Calculations on full-Heusler AlCo$_2$Fe (uniaxial ε_[001] = +1.5%, ε$_⊥$ = 0) with PBE+rVV10L yield a calculated band-gap energy of 0.0 eV.
With r²SCAN+rVV10, we obtain for CS$_2$Ti$_2$ (I4/mmm) ((001) plane strained biaxially by +1%) a calculated band-gap energy of 0.0 eV.
Calculations on a freestanding sheet of MoS$_2$Se$_2$Sn (constrained to the ZrSnS$_2$Se$_2$ lattice) with hybrid DFT (HSE06) yield a calculated band-gap energy of 0.0 eV.
With HSE06@PBE, we obtain for O$_5$Ta$_2$ (Cmmm) (-1.5% equibiaxial strain in (010), other strain components zero) a calculated band-gap energy of 4.1 eV. Measurements on O5Ta2 (phase not stated) find a band gap of 4.0 eV (n-type).
Calculations on AlInN$_2$ (Cm) with DFT (PBEsol) yield a calculated band-gap energy of 1.2 eV. Measurements on Al0.5In0.5N (alloy, wurtzite, P63mc) find an optical gap of 2.56 eV (film, sputtered on sapphire, degenerate n-type 10^20-10^21 cm-3, Burstein-Moss shifted).
Calculations on MoTe$_4$W (P$\bar{6}$m2) ((0001) plane strained biaxially by +1.5%) with PBE0@PBE yield a calculated band-gap energy of 1.7 eV.
Calculations on S$_7$SeW$_4$ (R3m) ((0001) plane strained biaxially by +1%) with HSE06@PBE yield a calculated band-gap energy of 1.4 eV.
Calculations on Ge$_2$STe (Cm) ((100) plane strained biaxially by -3%) with GW (G0W0 from PBE) (remark: doubtful: the gap is so narrow that the bands may be crossed or inverted) yield a calculated band-gap energy of 0.0 eV.
Calculations on GeSi$_9$ (Cm) (under uniaxial strain of +2% in the [010] direction) with LAK yield a calculated band-gap energy of 0.9 eV.
Calculations on Cd$_2$PbSSe$_2$ (P$\bar{3}$m1) with HSEsol yield a calculated band-gap energy of 0.8 eV.
Calculations on N$_2$RuZr (R$\bar{3}$m) (+2.4% shear deformation between [0001] and [1$\bar{1}$00]) with DFT (PBEsol) yield a calculated band-gap energy of 0.4 eV.
With DFT (PBE), we obtain for YAl2P (P6222) a calculated band-gap energy of 0.0 eV.
Calculations on GeMg$_2$O$_2$S$_2$ (Cm) ((001) plane strained biaxially by -1.2%) with DFT (PBEsol) yield a calculated band-gap energy of 1.0 eV.
With DFT (PBEsol), we obtain for ScInSi2O7 (C2) (+0.75% shear strain between [010] and [001]) a calculated band-gap energy of 3.6 eV.
With PW91, we obtain for a freestanding sheet of NaSbSeTe (uniaxially strained by +2.4% along a shortest lattice vector, transverse dimensions unchanged) a calculated band-gap energy of 0.4 eV.
With DFT-LDA, we obtain for PPbSe$_3$ (P2$_1$/c) (remark: doubtful: the k-points may have missed a band edge, or a crossing of bands) a calculated band-gap energy of 1.5 eV. Experimentally, it has a band gap of 1.88 eV (monoclinic, indirect).